{"formula": "quicklime", "sg": "No. 194", "lab value": "CaO (phase not stated): electron mass = 0.5 m_e (700 K, Hall mobility)", "xc": "GGA-PBEsol", "me* [m_e]": 0.80}
{"formula": "YGeTaO6", "sg": "P-31c", "xc": "r²SCAN", "me* [m_e]": 1.04}
{"formula": "brookite titanium dioxide", "case": "under uniaxial strain of +0.75% in the [100] direction", "lab value": "unstrained TiO2 (anatase, I41/amd): electron mass = 1 m_e (approximate)", "xc": "GFN1-xTB (tight binding)", "remark": "doubtful", "me* [m_e]": 2.82}
{"formula": "ZnBiAsO5", "sg": "P-1", "xc": "GGA-PBEsol", "me* [m_e]": 1.03}
{"formula": "CsKTeSe", "sg": "No. 156", "case": "under uniaxial strain of +2.4% in the [11-20] direction", "xc": "mTASK", "me* [m_e]": 0.48}
{"formula": "ilmenite zinc metastannate", "case": "under uniaxial strain of +0.5% in the [0001] direction", "xc": "GGA-PBEsol", "me* [m_e]": 0.19}
{"formula": "Zn3SeTe2", "sg": "C222", "case": "-0.75% biaxial strain in the (001) plane", "xc": "HLE17", "me* [m_e]": 0.09}
{"formula": "C2H8N2", "sg": "No. 14", "case": "pressurized to 2 GPa", "xc": "rVV10", "me* [m_e]": 0.58}